crystal & method & remark & Eth (thermochemical, 0 K) [eV] \\
\hline
reaction SiFCl3(g) + e⁻ → SiCl3⁻(g) + F(g) & CCSD(T)//ωB97X-D3(BJ) & not checked against measurements & 3.76 \\
reaction SFCl(g) + e⁻ → SF(g) + Cl⁻(g) & PBE0-D3(BJ)//ωB97X-D3(BJ) & not checked against measurements & -0.68 \\